First-principles data

crystal & case & functional & remark & ¹⁷O quadrupolar coupling constant C_Q [MHz] \\
\hline
amorphous InGaZnO4 (cooled at 270 K/ps) & O atom (bonded to 1 In and 2 Ga; 2.78 Å from the defect) at an O vacancy (charge +2; the missing O was bonded to 1 Ga and 2 Zn; nearest metals Zn at 2.2 Å, Zn at 2.4 Å, Ga at 2.5 Å, Ga at 2.7 Å and Ga at 2.7 Å) & HSE06 on r2SCAN geometries & such values missed their lab check; a learned potential made the glass; includes a lasting rearrangement of the glass & -2.71 \\